Computed values

the gas-phase addition Mo((CH3)3CN)2Cl2 + HI → Mo((CH3)3CNH)((CH3)3CN)Cl2I
functional: PBE0-D3(BJ)//ωB97X-D3(BJ)
remark: not checked against measurements
ΔH_rxn at 298 K: -85.0 kJ mol⁻¹

bimolecular gas-phase exchange NbF₅ + Ga(CH₃)₃ → Nb(CH₃)F₄ + Ga(CH₃)₂F
functional: r²SCAN-D4//ωB97X-D3(BJ)
remark: not checked against measurements
ΔH_rxn at 298 K: 32.1 kJ mol⁻¹

homogeneous gas reaction in which PtCl₂(CO)₂ oxidatively adds H₂S to afford PtH(SH)Cl₂(CO)₂
functional: PBE0-D3(BJ)//ωB97X-D3(BJ)
remark: the same calculation in ωB97M-V missed its lab check on transition metals' reaction enthalpies
ΔH_rxn at 298 K: 106.3 kJ mol⁻¹

homogeneous gas reaction InF₃ + GeH₂ → In(GeH₂F)F₂ (bond insertion)
functional: CCSD(T)//ωB97X-D3(BJ)
ΔH_rxn at 298 K: -238.1 kJ mol⁻¹

gas-phase conversion of GeCl₂(OCH₃)₂ to GeCl(OCH₃)₃ via protonolysis by CH₃OH with release of HCl
functional: PW6B95-D3(BJ)//ωB97X-D3(BJ)
ΔH_rxn at 298 K: 27.0 kJ mol⁻¹

homogeneous gas reaction in which NiCl₂ oxidatively adds HBr to afford NiHBrCl₂
functional: ωB97M-V//ωB97X-D3(BJ)
remark: this method missed its lab check on transition metals' reaction enthalpies; spin-contaminated; a species has a lower, rearranged form
ΔH_rxn at 298 K: 181.3 kJ mol⁻¹
reaction free energy ΔG at 100 °C and 1 bar: 226.6 kJ mol⁻¹
reaction free energy ΔG at 200 °C and 1 bar: 238.7 kJ mol⁻¹
reaction free energy ΔG at 300 °C and 1 bar: 250.8 kJ mol⁻¹
reaction free energy ΔG at 400 °C and 1 bar: 262.7 kJ mol⁻¹

formation of CpNiH and GeH₃CH₂CHCH₂ from CpNi(allyl) and GeH₄ by gas-phase ligand exchange
functional: ωB97M-V//ωB97X-D3(BJ)
remark: not checked against measurements
ΔH_rxn at 298 K: 105.1 kJ mol⁻¹
reaction free energy ΔG at 100 °C and 1 bar: 77.7 kJ mol⁻¹
reaction free energy ΔG at 200 °C and 1 bar: 70.4 kJ mol⁻¹
reaction free energy ΔG at 300 °C and 1 bar: 63.1 kJ mol⁻¹
reaction free energy ΔG at 400 °C and 1 bar: 55.8 kJ mol⁻¹

bimolecular gas-phase exchange TaBr₅ + BCl₃ → TaBr₄Cl + BBrCl₂
functional: r²SCAN-D4//ωB97X-D3(BJ)
remark: not checked against measurements
ΔH_rxn at 298 K: 7.4 kJ mol⁻¹